First-principles data

HISS gives an In atom occupying a Hf lattice site (In_Hf) in m-HfO2 (net spin moment: 2 μB for charge +1, 1 μB for charge 0) (remark: the same atoms are lower as another defect; the host itself traps this carrier about as well; this method missed its lab check) a transition level above valence band (+1/0) of 0.88 eV and a transition level below conduction band (+1/0) of 5.70 eV.